DFT results

RPBE gives a (112̄0)-oriented surface of ordered Sn₀.₂₅Si₀.₇₅ (R3m, #160) (4.0 Å slab, dangling bonds saturated with H) an electron affinity of 2.82 eV. PET-OMat-S (machine-learned potential) gives a (112̄0)-oriented surface of ordered MgS₀.₅Se₀.₅ (P3m1, #156) (6.2 Å slab) a surface energy of 0.48 J/m2.